crystal; space group; method; shortest Ti–Ge bond length [Å]; shortest Ti–Bi bond length [Å]
tetragonal Ti5Ge2Bi; I4/mcm; r²SCAN; 2.61; 2.85